Crystal & System & Theory & Remark & Result \\
\hline
gaseous PtBrCl(CO)2 & - & ωB97X-D3(BJ) & - & dipole moment μ 5.43 D \\
gaseous RhO(CH2CHCH2)(CO)2 & - & ωB97X-D3(BJ) & a species has a lower, rearranged form & dipole moment μ 5.25 D \\
gaseous Fe(iPr-amd)2 & name: bis(N,N'-diisopropylacetamidinato)iron & ωB97M-V without VV10//ωB97X-D3(BJ) & - & μ 0.06 D \\
gaseous Ru(cyclo[CHCHCHCHN])(NHSi(NH2)3) & - & ωB97X-D3(BJ) & - & dipole moment μ 2.78 D \\
gaseous Cr(C12H13)2 (C12H13 has SMILES Cc1cc2c(C)ccc(C)[c-]2c1) & from the P21/c polymorph, 6 formula units per primitive cell & rev-vdW-DF2 & - & dipole moment μ 0.67 D; average Cr–C bond length 2.158 angstrom \\
gaseous Zr(CH3)3F & - & ωB97X-D3(BJ) & - & dipole moment μ 1.35 D \\
gaseous RhH(acac)Br(CO) & acac: acetylacetonate & ωB97X-D3(BJ) & - & dipole moment μ 5.92 D \\
gaseous Sc(CH3O)3 & - & ωB97X-D3(BJ) & - & dipole moment μ 0.02 D \\